Calculations on trigonal intermetallic Pd₂Tl₃ (space group P-3m1) (-2.4% biaxial strain in the (10-10) plane) with HSE06 hybrid DFT yield a density of states within about 0.2 eV of the Fermi level of 0.236 states/eV per atom, an energy relative to the unstrained cell of 7.920 meV/atom and a mean in-plane stress, positive in tension of -2.496 GPa.